Task: estimate the the study of adsorption in HSE06+D4 (starting from r²SCAN's structures) result for a (10-10) slab of wurtzite LiCl.
Answer: H* adsorption energy ΔE_ads (hybrid DFT, HSE06+D4) 2.22 eV

Task: estimate the the study of adsorption in HSE06+D4 (starting from r²SCAN's structures) result for a (111) slab of beta-MoB (Cmcm).
Answer: H* adsorption energy ΔE_ads (hybrid DFT, HSE06+D4) -0.44 eV

Task: estimate the the study of adsorption in HSE06+D4 (starting from r²SCAN+rVV10's structures) result for the (10-10) surface of BaCu2Zn3 (P6/mmm).
Answer: H* adsorption energy ΔE_ads (hybrid DFT, HSE06+D4) -0.444 eV

Q: What does the study of adsorption in HSE06+D4 (starting from r²SCAN's structures) give for a (10-10) slab of Zr9Re4B (P63/mmc) (remark: on one of two sides that nearly tie)?
A: The H* adsorption energy ΔE_ads (hybrid DFT, HSE06+D4) is -1.46 eV.

Task: estimate the the study of adsorption in HSE06+D4 (starting from r²SCAN's structures) result for a (010) slab of ScNiB3 (Cmcm).
Answer: H* adsorption energy ΔE_ads (hybrid DFT, HSE06+D4) -0.99 eV, CO adsorption energy (HSE06+D4) -1.86 eV and difference in adsorption energies (H minus CO) at the HSE06-D4 level 0.87 eV

Task: estimate the the study of adsorption in HSE06+D4 (starting from r²SCAN's structures) result for a (100) slab of SrInAlTe4 (P4/nbm) (remark: at this coverage).
Answer: H* adsorption energy ΔE_ads (hybrid DFT, HSE06+D4) 1.25 eV

Task: estimate the the study of adsorption in HSE06+D4 (starting from r²SCAN's structures) result for a (10-1) slab of Ta5Mo11 (Pm) (remark: on one of two sides that nearly tie).
Answer: H* adsorption energy ΔE_ads (hybrid DFT, HSE06+D4) -1.13 eV

Task: estimate the the study of adsorption in HSE06+D4 (starting from r²SCAN's structures) result for the (11-21) surface of ErMgAu (P-62m).
Answer: H* adsorption energy ΔE_ads (hybrid DFT, HSE06+D4) -1.08 eV

Task: estimate the the study of adsorption in HSE06+D4 (starting from r²SCAN's structures) result for a (112) slab of Er3Rh7P4 (C2/m).
Answer: H* adsorption energy ΔE_ads (hybrid DFT, HSE06+D4) -1.25 eV, CO adsorption energy (HSE06+D4) -2.44 eV and difference in adsorption energies (H minus CO) at the HSE06-D4 level 1.19 eV

Task: estimate the the study of adsorption in HSE06+D4 (starting from r²SCAN's structures) result for a (100) slab of Hf5Ge2Sb2 (Cmce).
Answer: H* adsorption energy ΔE_ads (hybrid DFT, HSE06+D4) -0.97 eV

Task: estimate the the study of adsorption in HSE06+D4 (starting from r²SCAN's structures) result for a (100) slab of Sr4As2S (I-42d) (remark: at this coverage).
Answer: H* adsorption energy ΔE_ads (hybrid DFT, HSE06+D4) 0.50 eV

Task: estimate the the study of adsorption in HSE06+D4 (starting from r²SCAN's structures) result for a (010) slab of CaLaCu3 (Cmcm).
Answer: H* adsorption energy ΔE_ads (hybrid DFT, HSE06+D4) -0.52 eV

Q: What does the study of adsorption in HSE06+D4 (starting from r²SCAN's structures) give for a (110) slab of Cd2V2O7 (C2/m)?
A: The H* adsorption energy ΔE_ads (hybrid DFT, HSE06+D4) is -0.35 eV.

Q: What does the study of adsorption in HSE06+D4 (starting from r²SCAN's structures) give for a (110) slab of LiRh4Al3 (Im-3m)?
A: The H* adsorption energy ΔE_ads (hybrid DFT, HSE06+D4) is -0.83 eV, the S* adsorption energy ΔE_ads (hybrid DFT, HSE06+D4) is -2.118 eV and the ΔE_H* − ΔE_S* at the HSE06-D4 level is 1.29 eV.

Q: What does the study of adsorption in HSE06+D4 (starting from r²SCAN's structures) give for a (10-14) slab of KCd4As3 (R-3m) (remark: at this coverage)?
A: The H* adsorption energy ΔE_ads (hybrid DFT, HSE06+D4) is 0.51 eV and the difference in adsorption energies (H minus CO) at the HSE06-D4 level is 0.71 eV.

Task: estimate the the study of adsorption in HSE06+D4 (starting from r²SCAN+rVV10's structures) result for a (20-1) slab of TaNb2Te6 (C2/m).
Answer: H* adsorption energy ΔE_ads (hybrid DFT, HSE06+D4) 0.17 eV